compound, system, functional, Fe–O interatomic distance (2 closest O neighbours) [Å], k_stretch(Fe–O) for the 2 nearest O atoms [eV/Å²], interatomic distance r(Fe–O) to the 3rd through 6th closest O atoms [Å], spring constant for stretching between iron and the 3rd to 6th closest oxygen atoms [eV/Å²], Fe–Sn interatomic distance (2 closest Sn neighbours) [Å], k_stretch(Fe–Sn) for the 2 nearest Sn atoms [eV/Å²]
rutile tin dioxide, "Fe(i), q = +2, spin state 2S = 4", PBEsol, 1.90, 11.6, 2.20, 1.7, 2.63, 6.0